First-principles data

Compound	Symmetry	System	Functional	Result
Al$_4$GaInN$_6$	Cm	-3% biaxial strain in the (010) plane	PBE	hole effective mass (harmonic mean over directions) 0.621 m0; E$_{strained}$ − E$_{unstrained}$ 23.53 meV atom⁻¹; direction-averaged in-plane stress σ$_{ip}$ (positive for tension) -10.64 GPa
Zr$_2$Pb$_3$Te$_7$	I4/mmm	-	PET-OMat-S (machine-learned potential)	E$_{form}$ -0.34 eV per atom
ordered Zr$_{0.75}$Hf$_{0.25}$O$_2$	P$\bar{4}$m2	on the lattice of Zr3TiO8	PBEsol	average nearest-neighbor distance ⟨d$_{NN}$⟩ 2.063 Å; mean Hf-site bond distance (CN = 4) 2.055 Å
InSc$_2$N$_3$	P$\bar{3}$m1	+1% biaxial strain in the (10-10) plane	HSEsol	calculated smallest direct gap 2.536 eV